Calculated properties

Q: What does r²SCAN+rVV10 give for chlorotrimethylsilane on the clean Cu(100) surface (0.99 intact molecules per nm²)?
A: The total Bader charge summed over the adsorbate atoms, net of nuclear charge is -0.02 e and the adsorption-induced work function change is -1.05 eV.

Task: estimate the ωB97M-V//ωB97X-D3(BJ) result for the gas-phase dissociative electron attachment e⁻ + Zr(iPr)(OMe)3 → Zr(iPr)(OMe)2 + OCH3⁻ (remark: not checked against measurements).
Answer: minimum energy thermochemically required for the reaction at 0 K 3.58 eV

Task: estimate the B3LYP-D4/C-PCM result for the first transition state in the aqueous cleavage of the Zn-O bond of Zn(OH)(H2O)2-OZn(OH)(H2O)2 (a cluster model of an oxide of In, Ga, Zn or Sn, such as IGZO or ITO) by H2SO4 (3 further explicit waters, etchant at 1 mol/L, its parts already together, a path on which the metal first binds the new group; at this point: Zn-O forms).
Answer: Zn–O(leaving group) distance 1.944 Å, magnitude of the imaginary frequency ν‡ 57 cm^-1, incipient Zn–O bond length 3.061 Å and ∠(forming bond, bond to LG) 82 degrees

Task: estimate the ωB97M-V//ωB97X-D3(BJ) result for the EI fragmentation MgS + e⁻ → S⁺ + Mg + 2e⁻ in the gas phase (remark: not checked against measurements).
Answer: minimum energy thermochemically required for the reaction at 0 K 12.35 eV

Task: estimate the HSE06 on r²SCAN geometries result for an O atom (bonded to 3 In at 2.03 to 2.08 Å) in amorphous phase of In-Ga-Zn-O with 4:2:3 cation stoichiometry (melt-quench model no. 1, without defects) (remark: such values missed their lab check; a learned potential made the glass).
Answer: ¹⁷O NMR quadrupolar coupling parameter C_Q 4.71 MHz

Q: What does scalar-relativistic Hartree-Fock give for an isolated pair of neutral He and Pd atoms (lowest electronic state found, classical scattering by the repulsive part of the potential, by centre-of-mass energy) (remark: not checked against measurements)?
A: The diffusion cross section at 100 eV is 1.51 Å², the diffusion cross section at 300 eV is 0.789 Å², the diffusion cross section at 1000 eV is 0.336 Å² and the diffusion cross section at 3000 eV is 0.121 Å².

Task: estimate the ωB97M-V/SMD//B3LYP-D4 result for the first transition state in the aqueous cleavage of the Ge-Ge bond of GeH(GeH3)(SiH3)-GeH3 (a cluster model of SiGe) by OH⁻ (3 further explicit waters, etchant at 1 mol/L, direct path with no adduct; at this point: Ge-O forms, Ge-Ge breaks and H transfer).
Answer: Ge(central)–Ge(leaving) Wiberg index 0.66, partial charge on the central Ge from IAO population analysis 0.26 e, IAO atomic charge on the departing Ge atom -0.05 e and Wiberg bond index of the forming Ge–O bond 0.33

Task: estimate the rev-vdW-DF2//r²SCAN+rVV10 result for the removal of one surface atom as H2O(g) on initially clean bixbyite Y2O3(111) after adsorption of 9.3 HCl/nm² (1.94 nm² supercell) (remark: not checked against measurements; a rebuilt layer, which a real surface needn't reach; an upper bound).
Answer: energy of removal at the most favourable site found, using surface ligands where any are needed 0.74 eV

Q: What does PBEsol on HSE06 geometries give for a vacancy of Hf in HfZrO4 in Pc (polar orthorhombic phase, Hf and Zr in alternate (001) planes, charge -1, spin 1/2, about C1 symmetry, nucleus: Zr with 7 O at 2.05 to 2.33 Å, 4.18 Å from the atom with the most spin) (remark: the state is in doubt; the isotropic part is numerically unsure by about 3 MHz; the isotropic part lacks core polarization)?
A: The isotropic component of the ⁹¹Zr hyperfine tensor is -1.64 MHz.

Task: estimate the DD-RSH-CAM result for Si in an interstitial position in 2H-MoS2 in P6_3/mmc.
Answer: nearest-neighbour Si–S distance, charge state -2 1.94 Å

Q: What does B2GP-PLYP-D3(BJ)//ωB97X-D3(BJ) give for the gas-phase dissociative ionization e⁻ + TiI → Ti + I⁺ + 2 e⁻ (remark: not checked against measurements; includes a large, rough spin-orbit shift; a ground state's spin is unsure)?
A: The minimum energy thermochemically required for the reaction at 0 K is 13.19 eV.

Q: What does scalar-relativistic PBE0 give for an isolated pair of neutral S and Ir atoms (lowest electronic state found, relative to the separate atoms) (remark: not checked against measurements)?
A: The interatomic potential energy U(r) at r = 0.7 Å is 556.3 eV, the interatomic potential energy U(r) at r = 0.8 Å is 337.1 eV and the interatomic potential energy U(r) at r = 0.9 Å is 204.8 eV.

Task: estimate the harmonic transition-state theory on RPBE//rev-vdW-DF2 result for the reaction Ta(N(CH3)2)* → Ta(CH3NCH2)* + H* on N-terminated ε-TaN(10-11) (remark: the barrier may be too low, as DFT didn't follow the whole path).
Answer: log₁₀ of the forward rate constant k_f (s⁻¹) at 200 °C 6.9, log₁₀ of the forward rate constant k_f (s⁻¹) at 300 °C 7.9, log₁₀ of the forward rate constant k_f (s⁻¹) at 400 °C 8.6 and log10 of the reverse rate coefficient in s⁻¹ per surface site at 300 °C, for unit coverages of the reacting species 1.6

Task: estimate the r²SCAN + Boltzmann transport with electron-phonon scattering result for Ta in Im-3m (remark: this method missed its lab check on Hall coefficients for a constant mean free path).
Answer: ordinary low-field Hall coefficient R_H at 295 K (negative for electrons) 1.01 ×10⁻¹⁰ m³/C and phonon-limited Hall mobility μ_H at 295 K 7.2 cm²/(V s)

Q: What does r²SCAN ΔSCF on HSE06 geometries give for an O atom (bonded to 2 Si at 1.62 Å with an angle of 147°; 3.4 Å from the defect's centre; 2.5 Å into the amorphous SiO2 from the Si/SiO2 interface at the channel's upper face) at a Si dangling bond (backed by two Si and one O) with added CH3 (charge 0; 0.2 Å into the amorphous SiO2 from the Si/SiO2 interface at the channel's upper face) in a stack of HfO2/SiO2/Si(001) (remark: atoms' shifts narrowly missed their lab check; one small model of the interface)?
A: The O 1s core-electron binding energy (CEBE) minus its mean inside the amorphous SiO2 on the channel's top face without the defect is 0.00 eV.

Q: What does PBEsol on HSE06 geometries give for interstitial H next to interstitial H in hexagonal La2O3 in P-3m1 (charge -1, spin 1/2, about C2 symmetry, nucleus: O with 4 La at 2.35 to 2.47 Å and 1 H at 2.46 Å, 2.46 Å from the atom with the most spin, mean of 2 alike) (remark: this charge is never the stable one)?
A: The ¹⁷O Fermi contact term is -8.48 MHz, the axial component of the ¹⁷O hyperfine tensor, (A∥ − A_iso)/2 is -10.5 MHz, the oxygen-17 quadrupole coupling constant (QCC) is 0.48 MHz and the net unpaired spin inside the atomic Voronoi polyhedron is 0.065 electrons.

Q: What does r²SCAN give for the Mg-B pair (Mg_Si–B_Si) in α-quartz SiO2 (charge 0, C1 symmetry, local vibrational mode: the 2nd highest of 4) (remark: its lab check passed, but had no case like this)?
A: The harmonic vibrational frequency shift on substituting ¹⁰B for the defect's ¹¹B is 34.3 cm^-1.

Q: What does HISS give for interstitial O2 in a-InGaZnO4 (cooling rate 270 K/ps) (at a site beside a void where it rests at charge 0 as a triplet O2 molecule, with O bonded to In at 2.60 Å, and O bonded to Zn at 2.37 Å) (remark: a learned potential made the glass; not checked against measurements, and a related check on crystals missed; one site in one model)?
A: The U_eff is 0.53 eV.

Task: estimate the r²SCAN ΔSCF on r²SCAN+rVV10 geometries result for a C atom (bonded to H, O and 2 C) of intact adsorbed AlMe2(OiPr) on β-Si3N4(0001) surface with 6.0 NH2 and 6.0 NH groups per nm² (adsorbed at an areal density of 0.67/nm²) (remark: not checked against measurements).
Answer: C 1s binding energy shift relative to C bonded to H, O and 2 C in gas-phase AlMe2(OiPr) -1.78 eV, initial-state part of the C 1s shift (relative to C bonded to H, O and 2 C in gaseous AlMe2(OiPr)) -0.85 eV and final-state (screening) part of the C 1s shift (relative to C bonded to H, O and 2 C in gaseous AlMe2(OiPr)) -0.93 eV

Task: estimate the transition-state theory on optB88-vdW//r²SCAN+rVV10 result for the reaction Ru(EtCp)2 → C14H17Ru* + H* (by C-H scission; Ru(EtCp)2 = bis(ethylcyclopentadienyl)ruthenium) at a full inhibitor layer of acetic acid (bound by AcOH → C2H3O* + O* + ½ H2; 3.9 per nm²) on bare (110) face of molybdenum (1.54 nm² supercell, gas pressure 10 Pa) (remark: not checked against measurements; assumes that the H is carried off; with estimated vibrations).
Answer: log10 of the net rate per site in s⁻¹ at 150 °C, for this reaction in the absence of competing ones -7.2, log10 of the net rate per site in s⁻¹ at 250 °C, for this reaction in the absence of competing ones -6.1 and log10 of the net rate per site in s⁻¹ at 350 °C, for this reaction in the absence of competing ones -5.3

Task: estimate the DD-RSH-CAM result for I on Te's site in ZnTe in F-43m (remark: spin-orbit coupling matters here, and is left out; this method missed its lab check).
Answer: trap level E_t − E_v (+/-) 2.44 eV and trap depth E_c − E_t (+/-) 0.37 eV

Task: estimate the HSE06 result for Ru in an interstitial position in monoclinic HfO2 (charge -1, spin 1/2, about C1 symmetry, nucleus: O with 1 Ru at 2.11 Å and 4 Hf at 2.13 to 2.35 Å, 2.11 Å from the atom with the most spin) (remark: this charge is never the stable one).
Answer: oxygen-17 hyperfine interaction tensor eigenvalue closest to zero -8.13 MHz, ¹⁷O A-tensor eigenvalue of intermediate magnitude -8.44 MHz, ¹⁷O A-tensor eigenvalue of largest magnitude -10.8 MHz and core spin-polarisation contribution to A_iso(¹⁷O) -0.17 MHz

Task: estimate the LAK on r²SCAN geometries result for an O atom (bonded to 1 In and 4 Zn; 3.07 Å from the defect) at an O vacancy (charge +2; the missing O was bonded to 3 In and 1 Zn; nearest metals Zn at 1.7 Å, In at 2.6 Å, In at 2.7 Å, In at 2.8 Å and Zn at 3.2 Å) in a-InZnO (In:Zn = 1:3) (remark: such values missed their lab check; a learned potential made the glass; includes a lasting rearrangement of the glass).
Answer: ¹⁷O NMR quadrupolar coupling parameter C_Q 1.43 MHz

Task: estimate the r²SCAN ΔSCF result for an O atom (bonded to 3 Hf at 2.08 to 2.21 Å; 2.0 Å from the defect's centre; 5.0 Å into the amorphous HfO2 from the electrode's outer plane) at an O vacancy (4.2 Å into the amorphous HfO2 from the electrode's outer plane) in a stack of sandwich of non-crystalline HfO2 between TiN(001) slabs (oxygen content raised by 5.2 atoms per nm²) (remark: atoms' shifts narrowly missed their lab check; one small model of the interface; the stack has a lower, rebuilt form; includes a wider rearrangement of the stack; the oxide's binding energies are probably too high).
Answer: Fermi-level-referenced O 1s binding energy (calibrated with one measured line) 530.16 eV